First-principles data

| crystal | space group | system | method | result |
|---|---|---|---|---|
| Cr2AsP | Pmmn | (001) surface | r2SCAN | work function 5.40 eV |
| CuWNO₆ | P1̄ | - | r²SCAN+rVV10 | volume 11.3 Å3/atom |
| Pb₃TiO₅ | P2₁ | - | r²SCAN+rVV10 | calculated density 8.02 g cm⁻³; energy relative to competing phases 47 meV atom⁻¹; energy of cohesion 5.13 eV atom⁻¹ |
| SrAg2F4 | I4/mmm | - | r2SCAN | net magnetic moment μ 0.00 Bohr magnetons per atom |
| HfTiMn4 | R3m | (12-32) surface | r2SCAN | E_surf 2.13 J/m² |
| FeBe₂Si | Fm3̄m | - | r2SCAN | volume 9.6 Å3/atom |
| TiV₄W₃ | P4̄m2 | - | r2SCAN | largest atomic magnetic moment 0.95 μ_B; saturation magnetisation μ_0M_s 0.25 T; abs((N_↑ − N_↓)/(N_↑ + N_↓)) at E_F 33 % |
| CoPd₅ZnS₂ | I4̄m2 | - | PBEsol | incompressibility 166 GPa |